Calculated properties

Crystal & Space group & experimental value & Method & Remark & Formation energy [eV/atom] \\
\hline
Co$_{5}$AgPd & P2$_{1}$/m & - & DFT-LDA & doubtful: it includes the strain energy of another functional's geometry & 0.26 \\
alpha-GeTe & R3m & formation enthalpy = -33.4 kJ/mol (298 K) & DFT (PBEsol) & - & -0.11 \\
zirconium orthogermanate & I$\bar{4}$m2 & - & DFT (PBEsol) & - & -2.53 \\
Sc$_{3}$In$_{2}$Ga$_{3}$BAl$_{3}$N$_{12}$ & P3 & - & r²SCAN+D3(BJ)-ATM & - & -1.06 \\